GGA-PBEsol run on Ra₂MgF₆ (space group No. 139) finished: shear modulus (Hill average) = 33.44 GPa, Young's modulus (Hill average) = 85.22 GPa, elastic constant C11 = 118.2 GPa, elastic constant C12 = 36.99 GPa, elastic constant C13 = 43.80 GPa